Formula & Symmetry & Case & Theory & Remark & Result \\
\hline
clean (0001) face of Al2O3 in the alpha phase & - & O atom (bonded to C and Al, and to Al of the surface) of intact adsorbed AlMe2(OiPr), areal coverage of 0.73 per square nanometer & r2SCAN on r2SCAN+rVV10 geometries & at best metastable, as a reacted form is lower & O Bader charge (ground state) -1.42 e; QTAIM charge of O in the presence of the core hole, including the hole's charge -0.82 e; increase in the adsorbate's Bader electron population with the core hole (an overestimate of the charge transfer) 0.15 \\
(101) surface of α-cristobalite SiO2 with a single-silanol density of 4.9 nm⁻² & - & surface O atom (bonded to H and Si, and to Al of the adsorbate; donating an H bond to O; 0.2 Å below the adsorbate-free surface's top heavy atom) beside the adsorbed product of the step O-AlMe2* + O3 → O-AlMe(CH2-OOOH)* (earlier: AlMe3 monomer binds at O-H and loses Me as CH4), areal coverage of 0.61 per square nanometer & r2SCAN on r2SCAN+rVV10 geometries & the product may have lower forms & O Bader charge (ground state) -1.55 e; QTAIM charge of O in the presence of the core hole, including the hole's charge -0.97 e \\
bare monoclinic HfO2(-111) & - & O atom (in C2H3O2; bonded to C, and to Hf of the surface; one of 2 alike) of reacted acetic acid (split into C2H3O2 (on Hf) and H (on O)), coverage 0.76 per nm² & r2SCAN on r2SCAN+rVV10 geometries & other products may be lower & O Bader charge (ground state) -1.25 e; QTAIM charge of O in the presence of the core hole, including the hole's charge -0.72 e; increase in the adsorbate's Bader electron population with the core hole (an overestimate of the charge transfer) 0.21; initial-state O 1s CLS range over like atoms (max − min) 0.12 eV \\
cubic yttrium sesquioxide & - & Zn(Y) center, charge state -1, at the Y site with 6 O neighbors at 2.28 Å & r²SCAN & - & mean Bader charge per atom for 3 O atoms lying 2.2 Å from the defect center -1.43 e; mean Bader charge per atom for 3 O atoms lying 2.3 Å from the defect center -1.43 e; mean Bader charge per atom for 6 Y atoms lying 3.4 Å from the defect center 2.20 e; mean Bader charge per atom for 3 Y atoms lying 4.0 Å from the defect center 2.20 e \\
sinoite (disilicon dinitride oxide) & - & O(N) center, charge +1, atom: O with 3 Si at 1.77 to 1.80 Å, part of the defect & r²SCAN & - & net Bader charge on O in the ground state -1.67 e; change in O Bader charge relative to the perfect crystal -0.03 e \\
bare a-InGaZnO4 & - & surface O atom (bonded to H and 2 Ga; 0.4 Å below the adsorbate-free surface's top heavy atom) beside reacted EtSH (split into C2H5S (on Zn) and H (on O)), areal coverage of 0.86 per square nanometer & r2SCAN on r2SCAN+rVV10 geometries & one small patch, and a learned potential made the glass; other products may be lower & O Bader charge (ground state) -1.26 e; QTAIM charge of O in the presence of the core hole, including the hole's charge -0.97 e \\
ordered Hf0.5Zr0.5O2 & Pc, No. 7 & (F(O)–v(Hf)) defect complex, ferroelectric orthorhombic phase with alternating (001) planes of Hf and Zr, q = -3, at the O site neighboring 2 Hf at 2.04–2.13 Å and 1 Zr at 2.17 Å & r²SCAN & - & QTAIM charge of a single O atom 3.7 Å away from the defect centre -1.35 e; QTAIM charge of a single Zr atom 4.1 Å away from the defect centre 2.64 e \\
bare Si(100) in the p(2×2) buckled-dimer reconstruction & - & O atom (in CHO2; bonded to C, and to Si of the surface) of reacted HCOOH (split into CHO2 (on Si) and H (on Si)), areal coverage of 0.85 per square nanometer & r2SCAN on r2SCAN+rVV10 geometries & other products may be lower & O Bader charge (ground state) -1.39 e; QTAIM charge of O in the presence of the core hole, including the hole's charge -0.81 e; increase in the adsorbate's Bader electron population with the core hole (an overestimate of the charge transfer) 0.20 \\
hydroxylated m-ZrO2(-111) surface with terminal OH, bridging OH and H2O coverages of 2.3, 2.3 and 2.3 nm⁻² & - & surface O atom (bonded to H and Zr; accepting 2 H bonds from O; 0.3 Å below the surface's top heavy atom; one of 3 alike) & r2SCAN on r2SCAN+rVV10 geometries & - & O Bader charge (ground state) -1.30 e; QTAIM charge of O in the presence of the core hole, including the hole's charge -0.79 e \\
amorphous Si3N4 with 4.3 NH2 and 4.3 NH per nm² & - & O atom (in C6O6W; bonded to C, and to Si of the surface) of reacted W(CO)6 (inserted into a surface Si-N bond), coverage 0.86 per nm² & r2SCAN on r2SCAN+rVV10 geometries & one small patch, and a learned potential made the glass; the surface is metastable, as it has a lower form; other products may be lower & O Bader charge (ground state) -1.43 e; QTAIM charge of O in the presence of the core hole, including the hole's charge -0.85 e; increase in the adsorbate's Bader electron population with the core hole (an overestimate of the charge transfer) 0.25 \\